At the GGA-PBEsol level, Mn2Pt2Ni7 (C2/m) shows a net magnetization of 1.0 μB/atom.